rhombohedral potassium niobium oxide; r2SCANh; calculated least direct gap 4.50 eV; density 4.63 g/cm³; energy above competing phases -94 meV/atom; vs expt.: KNbO3 (distorted perovskite, Amm2): density = 4.62 g/cm³
Cs2PbF6 (space group Fm-3m); r2SCANh; calculated least direct gap 5.69 eV; density 4.94 g/cm³